Task: estimate the HSE06 result for Br substituting for Te (next to 2 Mo and 1 W) in a sheet of WMoTe4 (6.25% Br) (remark: doubtful).
Answer: total spin magnetic moment of the cell 0.500 μB and maximum local spin moment 0.247 μB

Q: What does LDA give for Pb replacing In in tetragonal Al2 Ga1 In1 P4 (No. 111) (1 in 4) (remark: doubtful: the moment doesn't fit the electron count, so bands are partly filled on this k-mesh)?
A: The total spin magnetic moment of the cell is 0.877 μB and the maximum local spin moment is 0.132 μB.

Task: estimate the PBEsol result for a neutral vacancy on the Sc sublattice (site 4 of 5) in monoclinic Al1 In1 N7 Sc5 (No. 8) (28-atom cell) (remark: doubtful: the moment doesn't fit the electron count, so bands are partly filled on this k-mesh).
Answer: total spin magnetic moment of the cell 0.544 μB and maximum local spin moment 0.174 μB

Q: What does r²SCAN give for a neutral vacancy on the Zr sublattice in tetragonal zirconium(IV) oxide (24-atom cell)?
A: The total spin magnetic moment of the cell is 4 μB and the maximum local spin moment is 0.650 μB.

Q: What does optB88-vdW give for N replacing O (site 1 of 3) in orthorhombic CrO3 (chromic anhydride) (No. 40) (4.17% N)?
A: The total spin magnetic moment of the cell is 1 μB and the maximum local spin moment is 0.685 μB.

Task: estimate the PBEsol result for Ge replacing Ga in rhombohedral Ga1 In1 S3 (No. 155) (12.5% Ge) (remark: doubtful).
Answer: total spin magnetic moment of the cell 0.906 μB and maximum local spin moment 0.129 μB

Q: What does BLYP give for a neutral vacancy on the Cl sublattice in trigonal Cl6 Ni1 Rb2 Zn1 (No. 147) (30-atom cell)?
A: The total spin magnetic moment of the cell is 5 μB and the maximum local spin moment is 1.389 μB.

Q: What does PBE give for N replacing O (site 1 of 3) in monoclinic Ge1 O8 Si3 (No. 12) (1 in 24)?
A: The total spin magnetic moment of the cell is 1 μB and the maximum local spin moment is 0.543 μB.